Computed values

Calculations on Cd substituting for Ga (site 2 of 3) in InGaN2 (Pm) (1 in 6) with PBEsol yield a theoretical gap between filled and empty levels of 0.000 eV. Calculations on a film, in (110) orientation, of Pt₈V (approximately 12 Å thick) with HSE06 yield a theoretical band gap of 0.00 eV. Calculations on Sn₃In₃Au₄ (#156) with PBEsol yield a density of states within about 0.4 eV of the Fermi level of 0.359 states/eV per atom. With r2SCAN+rVV10, we obtain for the (110) surface of NaBa2RuO6 (Fm-3m) (11.6 Å film) (remark: doubtful: it includes the strain energy of another functional's geometry) a surface energy of 0.88 J/m². With HSE06, we obtain for a Se dopant on a S site in a sheet of ZrS₂ (with 3.12% selenium) an electron affinity of 5.07 eV. Calculations on a (100) slab of TcCs₂Br₄I₂ (#139) (d_slab = 11.7 Å) with HISS yield a work function of 6.18 eV. Calculations on Ba3HfZr2P6 (C2/m) with r2SCAN yield a density of 5.338 g/cm³, a mean distance to the nearest neighbour of 2.814 Å, a lattice constant a of 6.897 Å, a lattice constant b of 11.95 Å, a lattice constant c of 7.595 Å and a β of the conventional cell of 107.6 °. With r2SCAN, we obtain for a neutral Ge-on-Rh antisite defect in RhPdSrGe₂ (#129) (cell size N_atoms = 30) a mean outward shift of the defect site's first shell of neighbours of 0.087 Å and a largest shift of a host atom of 0.089 Å. With r2SCAN, we obtain for a Br dopant on a Te site (next to 3 Ba, 2 Ca and 1 Sr) in CaSrBa₂Te₄ (#10) (1/16 substitution) a lattice constant a of 8.295 Å, a lattice constant b of 4.794 Å, a lattice constant c of 8.312 Å, a mean distance from the doped site to its 6 nearest neighbours of 3.473 Å and a change in volume per atom of -0.990 %. With LDA, we obtain for a Ga dopant on a Cd site in HgCdSTe (#8) (with 12.5% gallium and +1.5% equibiaxial strain parallel to (112̄0) in the ordered crystal's frame) a theoretical gap between filled and empty levels of 0.000 eV. With PBEsol, we obtain for a (110) slab of L21 GaFe₂Ti (d_slab = 6.1 Å) (remark: doubtful) a surface energy of 2.51 J/m². Calculations on the (11-20) surface of PtPdSi4 (R-3m) (4.1 Å film) with LDA yield a density of states within about 0.2 eV of the Fermi level of 0.365 states/eV per atom. With HISS, we obtain for ReLi₂Br₆ (#162) (remark: not the ground state; doubtful) a mean electron effective mass of 2.41 electron masses. Calculations on a (101) slab of Ag₅Sc₄Mg (#123) (d_slab = 9.8 Å) with r2SCAN+D3(BJ)-ATM yield a work function of 3.59 eV. Calculations on a (110) slab of ZnCrZr₂ (#123) (d_slab = 11.5 Å) with r2SCAN+rVV10 yield a density of states within about 0.2 eV of the Fermi level of 0.755 states/eV per atom, a spin polarisation near the Fermi level of -46.35 % and a largest spin moment on one atom of 3.363 μB. With HSE06, we obtain for a Mn dopant on an Al site in monoclinic NbAlO₄ (#12) (1/6 substitution) a lattice constant a of 12.26 Å, a lattice constant b of 3.764 Å, a lattice constant c of 6.469 Å, a mean distance from the doped site to its 6 nearest neighbours of 1.992 Å and a change in volume per atom of 1.358 %.